* amorphous InGaZnO₄ quenched at 270 K/ps, Zn atom (bonded to 4 O; 3.23 Å from the defect) at an O vacancy (charge +2; the missing O was bonded to 1 In, 1 Ga and 2 Zn; nearest metals In at 2.4 Å, Zn at 2.4 Å, Ga at 2.6 Å, Zn at 3.0 Å and Zn at 3.2 Å): r2SCAN (remark: such values missed their lab check; a learned potential made the glass) electric quadrupole interaction constant C_Q(⁶⁷Zn) -20.3 MHz, EFG tensor asymmetry 0.38